Computed values

DFT-r2SCAN gives hexagonal Ti4ZnC2Bi (space group P-6m2, #187) (remark: metallic, and in good metals electrons carry most of the heat) a B/G ratio of 1.67, a longitudinal elastic wave velocity (vl) of 5.74 km s⁻¹, a shear sound velocity of 3.31 km s⁻¹, an average sound velocity of 3.67 km s⁻¹, a θD of 445 K and a glass limit of κ_lat of 1.1 W/mK.
r2SCAN+rVV10 predicts that tetragonal RbKCa2Sb2 (space group P4mm, #99) has a theoretical band gap Eg of 1.91 eV.
DFT-r2SCAN predicts that tetragonal Ca5Zn3 (space group P4/mmm, #123) has a L* (CIELAB colour) of 85, a CIE 1976 a* coordinate of 5, a CIELAB b* of 16 and a chroma in the CIE L*a*b* colour space of 17.
DFT-r2SCAN predicts that orthorhombic Sc2RhGa3 (space group Fmmm, #69) has an EFG tensor eigenvalue Vzz for Rh of 12.2 ×10²¹ V/m² and an EFG asymmetry (Rh) of 0.16.
r2SCAN+U predicts that Pu2Br2Cl3 (space group C2/m) has an absolute local spin moment on Pu including SOC of 5.01 μB and a net μ_spin (SOC) of 10.73 μB per formula unit.
DFT-r2SCAN gives tetragonal Cu2ZnZrS4 (space group I-42m, #121) a me* of 1.10 m_e.
DFT-r2SCAN gives hexagonal MgZn3 (space group P63/mmc, #194) a magnitude of e²qQ/h at the Zn site of 4.85 MHz and a highest zero-field quadrupole resonance frequency of the Zn nuclei of 1.38 MHz.
r2SCAN+rVV10 shifted to the HSE06 gap gives LaTaS4 (space group I41/amd) a no(589 nm) of 2.56 and a RI at 589 nm (along c) of 2.79.
DFT-r2SCAN gives Sc2Zr (space group C2/m) a stiffness matrix element C11 of 118 GPa, a stiffness matrix element C12 of 38.8 GPa, a stiffness matrix element C13 of 38.8 GPa, a stiffness matrix element C22 of 126 GPa, a stiffness matrix element C23 of 44.5 GPa and a stiffness matrix element C33 of 117 GPa.
DFT-r2SCAN predicts that tetragonal SrMg6Cu2 (space group P4/mmm, #123) has an ε2 at 0.5 eV excluding the intraband (Drude) term of 101, an ε2 at 0.75 eV excluding the intraband (Drude) term of 47, an ε2 at 1 eV excluding the intraband (Drude) term of 38, an ε2 at 1.25 eV excluding the intraband (Drude) term of 19, an ε2 at 1.5 eV excluding the intraband (Drude) term of 14 and an ε2 at 2 eV excluding the intraband (Drude) term of 11.
r2SCAN+U predicts that orthorhombic NaV6O11 (space group Cmc21, #36) has an effective DOS Nv (T = 300 K) of 2.5e+20 per cm³, a valence-band separation Ev1 − Ev2 within the VBM spin channel of 0.00 eV and an absolute energy difference between the majority- and minority-spin VBMs of 2.19 eV.
r2SCAN+U predicts that Rb2NaFeO3 (space group Cmme) has an effective mass of holes in the a direction of 27 m_e, a hole effective mass along [001] of 27 m_e and a m*h,b of 29 m_e.